Calculated properties

rhombohedral Sr7Hf(BO3)6 (space group R-3), (11-20) facet, O termination above a half layer of Sr and Sr by r2SCAN -> change in distance of the outermost O atoms from the slab midplane on relaxation -0.12 Å